At the Boltzmann equation in PET-MAD, on a structure that the potential relaxed and DFT didn't level, TiPtSi (F$\bar{4}$3m, no. 216) (temperature: 100) shows a wave-like tunneling fraction of κ$_{L}$ at 100 K from the Boltzmann transport equation with a machine learning potential of 0.57 %, a MLIP-BTE ratio of four-phonon to total scattering for heat-conducting modes at T = 100 K of 1.1 %, a mean free path above which phonons carry half of the heat at 100 K (Boltzmann transport, machine-learned potential) of 1432.7 nm, a κ$_{lat}$ (a axis, 100 K, MLIP-BTE) of 215.77 W/(m K), a b-axis lattice thermal conductivity at 100 K (machine-learned interatomic potential, phonon BTE) of 215.77 W/(m K) and a c-axis phonon thermal conductivity κ$_{ph}$ at T = 100 K (Boltzmann transport equation, MLFF) of 215.77 W/(m K).